When tetragonal Ca₂LaNbO₆ [#87] is calculated with PBEsol (remark: doubtful), the direction-averaged hole mass m_h (harmonic mean) is 1.564 m_0.
When TiTaSi [P4/nmm] is calculated with PBEsol, the formation energy is -0.55 eV/atom.